HSE06@PBE run on HfS2 (hafnium disulfide) in P6_3mc finished: theoretical direct band gap = 2.910 eV
WC run on GeSiO4 in Cmmm finished: theoretical direct band gap = 3.030 eV
HSE06 run on SnGeC14 in P-4m2 finished: theoretical direct band gap = 2.903 eV
PBEsol run on Ga2MgGeN4 in I-4, +3% equibiaxial strain in (110), other strain components zero finished: theoretical direct band gap = 1.395 eV
HSE06 run on Sb2SeTe2, two-dimensional (2D) nanosheet, biaxial strain ε∥ = -3% finished: theoretical direct band gap = 1.181 eV
r2SCAN run on rock-salt potassium fluoride, P = 8 GPa finished: theoretical direct band gap = 7.823 eV [experiment: KF (Fm-3m) at ambient pressure: band gap 10.9 eV]
HSE06 run on InCu2ScO4 in P-3m1, (0001) biaxial strain, ε = +1.5% finished: theoretical direct band gap = 2.993 eV
PW91 run on InBAl2N4 in P-42m finished: theoretical direct band gap = 1.935 eV